First-principles data

Task: estimate the r²SCAN result for EuFe$_2$P$_2$ [#139].
Answer: density of electronic states g(E) within roughly 0.4 eV on either side of the Fermi level 0.980 states/eV per atom, near-E$_F$ spin polarization 55.29 % and maximum local spin moment 6.397 μ_B

Q: What does HSE06 give for a neutral P-on-Mn antisite (PMn) in ZrMnFeP$_2$ [#119] (periodic cell with 25 atoms)?
A: The density of electronic states g(E) within roughly 0.4 eV on either side of the Fermi level is 0.330 states/eV per atom.

Task: estimate the GGA-PBEsol result for Zn substituting for Al (14-fold site) in Ru2PtAl3 [Cmmm] (1 in 12).
Answer: density of electronic states g(E) within roughly 0.4 eV on either side of the Fermi level 0.476 states/eV per atom

Q: What does LDA give for NiCu3Al6 [P3m1]?
A: The density of electronic states g(E) within roughly 0.4 eV on either side of the Fermi level is 0.248 states/eV per atom.

Task: estimate the HISS result for Nb$_2$WMo [#123].
Answer: density of electronic states g(E) within roughly 0.4 eV on either side of the Fermi level 0.630 states/eV per atom

Q: What does LDA give for Sc6Zn6Sn2Si [C2/m]?
A: The density of electronic states g(E) within roughly 0.4 eV on either side of the Fermi level is 0.699 states/eV per atom and the energy relative to the composition-weighted average of Sc$_2$Zn$_2$Sn and Sc$_2$Zn$_2$Si in their Cmmm forms is 11.95 meV per atom.

Q: What does rSCAN give for a neutral Ti monovacancy (VTi) in TiRh$_7$ [#225] (periodic cell with 32 atoms)?
A: The density of electronic states g(E) within roughly 0.4 eV on either side of the Fermi level is 1.010 states/eV per atom.

Task: estimate the r²SCAN result for Au-site Ni (NiAu) in HfZr$_2$PtAu$_2$Al$_3$ [#38] (1 in every 8 substituted).
Answer: density of electronic states g(E) within roughly 0.4 eV on either side of the Fermi level 0.402 states/eV per atom

Q: What does HSE06 give for a neutral Te monovacancy (VTe) (site 3 of 3) in Cu$_2$GeTe$_3$ (copper germanium telluride) [#43] (periodic cell with 24 atoms)?
A: The density of electronic states g(E) within roughly 0.4 eV on either side of the Fermi level is 0.284 states/eV per atom.

Q: What does SG4 give for Ir-site Cu ($\mathrm{Cu_{Ir}}$) in Cu3Au-type VIr$_3$ (1 in every 24 substituted)?
A: The density of electronic states g(E) within roughly 0.4 eV on either side of the Fermi level is 0.717 states/eV per atom.

Task: estimate the GGA-PBEsol result for La3CdO4 [Pm-3m].
Answer: density of electronic states g(E) within roughly 0.4 eV on either side of the Fermi level 0.359 states/eV per atom

Task: estimate the r²SCAN result for a neutral Sn monovacancy (VSn) (7-fold site) in Rh$_3$Sn$_7$ [#229] (periodic cell with 40 atoms).
Answer: density of electronic states g(E) within roughly 0.4 eV on either side of the Fermi level 0.353 states/eV per atom

Task: estimate the HSE06 result for neutral interstitial H ($\mathrm{H_{i}}$) in Ta$_2$V$_3$Sn [#194] (periodic cell with 36 atoms).
Answer: density of electronic states g(E) within roughly 0.4 eV on either side of the Fermi level 0.785 states/eV per atom

Q: What does GGA-PBEsol give for Co$_7$Ni$_2$Cu [#156]?
A: The density of electronic states g(E) within roughly 0.4 eV on either side of the Fermi level is 0.937 states/eV per atom, the near-E$_F$ spin polarization is -58.05 % and the maximum local spin moment is 1.676 μ_B.

Task: estimate the SG4 result for Zr$_4$CuGa [#97].
Answer: density of electronic states g(E) within roughly 0.4 eV on either side of the Fermi level 1.061 states/eV per atom

Task: estimate the r²SCAN result for a neutral W-on-Hf antisite (WHf) in HfNb$_2$WN$_2$ [#99] (periodic cell with 24 atoms).
Answer: density of electronic states g(E) within roughly 0.4 eV on either side of the Fermi level 0.508 states/eV per atom

Task: estimate the GGA-PBEsol result for a neutral Sn monovacancy (VSn) in Au$_2$Cu$_2$Sn [#127] (periodic cell with 30 atoms).
Answer: density of electronic states g(E) within roughly 0.4 eV on either side of the Fermi level 0.292 states/eV per atom

Task: estimate the HSE06 result for a neutral Rh monovacancy (VRh) (4-fold site) in Mg$_4$Rh$_7$As$_6$ [#229] (periodic cell with 34 atoms).
Answer: density of electronic states g(E) within roughly 0.4 eV on either side of the Fermi level 0.273 states/eV per atom

Task: estimate the TASK result for Ba8AuAg3 [R-3m].
Answer: density of electronic states g(E) within roughly 0.4 eV on either side of the Fermi level 0.938 states/eV per atom

Task: estimate the WC result for RuRhCoNi2 [Cm].
Answer: density of electronic states g(E) within roughly 0.4 eV on either side of the Fermi level 1.580 states/eV per atom, near-E$_F$ spin polarization -12.74 % and maximum local spin moment 1.280 μ_B

Q: What does HSE06 give for Si-site In (InSi) in LuAuSi [#187] (1 in every 8 substituted)?
A: The density of electronic states g(E) within roughly 0.4 eV on either side of the Fermi level is 0.140 states/eV per atom.

Q: What does MS1 give for a neutral Al monovacancy (VAl) (8-fold site) in Y$_3$Ru$_2$Al$_9$ [#71] (periodic cell with 28 atoms) (remark: doubtful: the average over energy may be far from the value at the Fermi level itself, and can even change the other way)?
A: The density of electronic states g(E) within roughly 0.4 eV on either side of the Fermi level is 0.494 states/eV per atom.

Q: What does GGA-PBEsol give for a neutral Ag monovacancy (VAg) (site 1 of 2) in Ag$_2$SnAsSe$_4$ [#1] (periodic cell with 32 atoms)?
A: The density of electronic states g(E) within roughly 0.4 eV on either side of the Fermi level is 0.393 states/eV per atom.

Task: estimate the r²SCAN result for Zr-site Hf (HfZr) (14-fold site) in Zr$_3$AlN [#63] (1 in every 18 substituted).
Answer: density of electronic states g(E) within roughly 0.4 eV on either side of the Fermi level 0.542 states/eV per atom